Computed values

ScRh2CuB (scandium rhodium copper boride) in P4/mmm, No. 123; PET-OMat-S (machine-learned potential); E_f -0.57 eV/atom
Au-Ag compound Au2Ag3 in R-3m, No. 166; EAM (force field) (remark: without LO-TO splitting); maximum zone-center phonon frequency (no LO-TO splitting) 156 cm^-1